First-principles data

crystal & symmetry & case & method & remark & result \\
\hline
ordered In0.5Al0.5Se & I4/mcm & temperature: 300 & Boltzmann equation in the hybrid HSE06 & - & mean relative phonon linewidth at 300 K (BTE, HSE06) 7.54 %; fractional contribution of the wave-like channel to κph at T = 300 K (BTE, HSE06 force constants) 10.97 % \\
UFeSr2O6 & P21/c & temperature: 300 & Boltzmann equation in the hybrid HSE06 & - & mean relative phonon linewidth at 300 K (BTE, HSE06) 3.61 %; fractional contribution of the wave-like channel to κph at T = 300 K (BTE, HSE06 force constants) 17.49 % \\
Sn2Te5 & C2/m & - & Boltzmann equation in the hybrid HSE06+D3 & relaxed again to a c axis 7% shorter than its try's & mean relative phonon linewidth at 300 K (BTE, HSE06) 8.29 % \\
Ti3MnSr4O12 & R-3m & temperature: 300, grain: 50 & Boltzmann equation in the hybrid HSE06 & - & mean relative phonon linewidth at 300 K (BTE, HSE06) 3.84 % \\
Cu2Nd4O7 & C2/m & temperature: 300 & Boltzmann equation in the hybrid HSE06 & - & mean relative phonon linewidth at 300 K (BTE, HSE06) 9.70 % \\
Sc6IrO12 & R-3 & temperature: 300 & Boltzmann equation in the hybrid HSE06 & - & mean relative phonon linewidth at 300 K (BTE, HSE06) 2.37 %; fractional contribution of the wave-like channel to κph at T = 300 K (BTE, HSE06 force constants) 11.96 % \\
MnBaTeO6 & P312 & temperature: 300 & Boltzmann equation in the hybrid HSE06 & - & mean relative phonon linewidth at 300 K (BTE, HSE06) 0.83 %; fractional contribution of the wave-like channel to κph at T = 300 K (BTE, HSE06 force constants) 1.61 % \\
Cd2Sn2Sb3As & C2 & temperature: 300 & Boltzmann equation in the hybrid HSE06 & - & mean relative phonon linewidth at 300 K (BTE, HSE06) 1.61 %; fractional contribution of the wave-like channel to κph at T = 300 K (BTE, HSE06 force constants) 1.34 % \\
quadruple perovskite Sn4Cu3SrO12 & - & temperature: 300 & Boltzmann equation in the hybrid HSE06 & - & mean relative phonon linewidth at 300 K (BTE, HSE06) 1.09 % \\
stannite SnFeCu2Te4 & - & temperature: 300 & Boltzmann equation in the hybrid HSE06 & - & mean relative phonon linewidth at 300 K (BTE, HSE06) 1.32 % \\
MnSr2SbO6 & I4/m & temperature: 300 & Boltzmann equation in the hybrid HSE06 & - & mean relative phonon linewidth at 300 K (BTE, HSE06) 3.33 %; fractional contribution of the wave-like channel to κph at T = 300 K (BTE, HSE06 force constants) 11.06 % \\
PdRb3O2 & Pnnm & temperature: 300 & Boltzmann equation in the hybrid HSE06 & - & mean relative phonon linewidth at 300 K (BTE, HSE06) 13.87 % \\